monoclinic AuPS$_2$ (Pm, no. 6), +2% (100) biaxial strain | optB86b-vdW | lowest zone-center optical phonon frequency (negative if imaginary) 89.69 cm⁻¹
hexagonal Li$_3$AgTe (P6$_3$/m, no. 176) | SevenNet-l3i5 (machine-learned potential) | lowest zone-center optical phonon frequency (negative if imaginary) -72.83 cm⁻¹
rhombohedral ordered AlAs$_{0.4}$P$_{0.6}$ (R3m, no. 160) | PET-OMat-S (machine-learned potential) | lowest zone-center optical phonon frequency (negative if imaginary) 57.64 cm⁻¹
tetragonal Tl$_2$LiIrCl$_6$ (I4/m, no. 87) | PET-MAD-S 1.6 (machine-learned potential) | lowest zone-center optical phonon frequency (negative if imaginary) 31.38 cm⁻¹
RuPtO4 (Cmmm), +2.4% biaxial strain in the (001) plane, other dimensions held | HISS (remark: doubtful: the run may have ended in a false, metastable or unconverged electronic or spin state) | lowest zone-center optical phonon frequency (negative if imaginary) -951.1 cm⁻¹
tetragonal ordered In$_{0.8}$Al$_{0.2}$As (I-4m2, no. 119) | r2SCAN meta-GGA | lowest zone-center optical phonon frequency (negative if imaginary) 46.27 cm⁻¹ | mean κ$_{lat}$ (T = 300 K) 16.32 W m-1 K-1 | lattice thermal conductivity perpendicular to the c axis at 300 K 18.49 W m-1 K-1 | average κ$_L$ at 300 K (isotopically pure) 16.34 W m-1 K-1
rhombohedral SnPS$_3$ (R-3, no. 148), -3% uniaxial strain parallel to [11-20] | rVV10 | lowest zone-center optical phonon frequency (negative if imaginary) 41.03 cm⁻¹
orthorhombic Ca$_2$SiO$_4$ (Pbam, no. 55) | rigid-ion Morse (force field) | lowest zone-center optical phonon frequency (negative if imaginary) -293.7 cm⁻¹